At the HSE06 level, AlCd2CuTe4 (space group I-4) shows a calculated min. direct gap of 1.79 eV and a calculated E_gap with SO coupling of 1.54 eV.
According to HSE06, Ba2O6SnW (space group P2_1/c) has a calculated min. direct gap of 2.63 eV.
At the HSE06 level, N3SbTh3 (space group C2/m) shows a calculated min. direct gap of 1.38 eV.
At the HSE06 level, Rb3NdSb2O6 (space group P-3m1) (remark: 4f levels left out) shows a calculated min. direct gap of 4.22 eV.